Calculated properties

With DFT-r2SCAN, we obtain for cleavage on the (100) plane of BaF2 (Fm-3m) (fluorite-type structure, a cut that shares one atomic plane's atoms between the two sides, with F outermost on both sides) (remark: not checked against measurements; this cut was chosen for its relaxed work, and a flat one may break fewer bonds) a rigid W$_{sep}$ (both faces together, unrelaxed) of 2.04 J/m^2, a theoretical cohesive strength for rigid-block separation of 12.3 GPa, a critical opening δ$_{c}$ at peak cohesive stress of 0.71 angstrom and an unrelaxed cleavage energy per broken bond of 0.24 eV.